Calculated properties

Within DFT (PBEsol), a (110)-oriented cubic TiNbWAl surface (F-43m, no. 216) (9.0 Å thick) is found to have a near-Fermi-level density of states (DOS, window half-width ≈ 0.2 eV) of 0.744 states/eV per atom.
Within HSE12s, a (100)-oriented tetragonal SrCu₂As₂ surface (P4/nmm, no. 129) (6.4 Å thick) is found to have a near-Fermi-level density of states (DOS, window half-width ≈ 0.2 eV) of 0.391 states/eV per atom.
a (100)-oriented tetragonal Ca₆ZnAl surface (I4/mmm, no. 139) (13.2 Å thick) was studied in HSEsol (remark: doubtful), where its near-Fermi-level density of states (DOS, window half-width ≈ 0.2 eV) equals 0.711 states/eV per atom.
tetragonal CoNi₂Cu (I4/mmm, no. 139) was studied in PBEsol+SOC, where its near-Fermi-level density of states (DOS, window half-width ≈ 0.2 eV) equals 1.142 states/eV per atom, its maximum site-projected spin moment equals 1.653 μB and its magnitude of the largest atomic orbital magnetic moment equals 0.070 μB.
a (110)-oriented tetragonal Ti₂TaSn surface (P4/mmm, no. 123) (9.6 Å thick) was studied in r2SCAN+rVV10, where its near-Fermi-level density of states (DOS, window half-width ≈ 0.2 eV) equals 1.048 states/eV per atom.
Within DFT (r2SCAN), HfTi2C2N (P3m1) is found to have a near-Fermi-level density of states (DOS, window half-width ≈ 0.2 eV) of 0.205 states/eV per atom.
Within DFT (PBEsol), a (11-20)-oriented trigonal Mg₂Pd₃Sn surface (P-3m1, no. 164) (11.3 Å thick) is found to have a near-Fermi-level density of states (DOS, window half-width ≈ 0.2 eV) of 0.416 states/eV per atom.
A (010) film of Y2Ni2Sn (about 11 Å thick, with Au for the outermost Ni) was studied in DFT (r2SCAN), where its near-Fermi-level density of states (DOS, window half-width ≈ 0.2 eV) equals 0.737 states/eV per atom.